Calculated properties

| Crystal | Space group | Case | Functional | Result | experiment |
|---|---|---|---|---|---|
| LuOBr | P4/nmm | (001) surface | r2SCAN+rVV10 | IP 7.50 eV | - |
| Ti on 2-plane Si on GaP(110) | - | - | GGA-PBEsol | midgap state density (log10) 13.76 per eV and cm²; work of separation W_sep 2.89 J m-2 | - |
| tetragonal SrNi₂Si₂ | #139 | (001) surface, spin-unpolarized | r²SCAN | surface energy γ 1.14 J m-2 | - |
| trigonal Ba₂ErCu₃ | #156 | - | GGA-PBEsol | crystal density 5.88 g/cm^3; DOS at the Fermi level 0.79 per eV per atom | - |
| Al2O3: the α-Al2O3(0001) surface with 1 C, 1 F, 1 O and 1 H added, structure ba6c71 | - | - | Our DFT code (PBEsol) | total energy change from the initial state -8.32 eV | - |
| cadmium-doped GaAs containing 25 mol% AlAs, with a dopant concentration of 10^16.1 cm⁻³, grown at 400 °C and anion share 0.5 | - | - | VASP (PBEsol with hybrid band edges) | log10 hole carrier concentration (cm-3) 16.09; supersaturation Δμ -0.0801 eV | - |
| monoclinic K₂SiS₃ | #12 | - | DD-r2SCANH | calculated VBM–CBM gap 5.04 eV | - |
| monoclinic Tl₂CO₃ | #12 | - | r2SCAN+rVV10 | enthalpy of formation -1.24 eV/atom | formation enthalpy -700 kJ/mol (298 K) |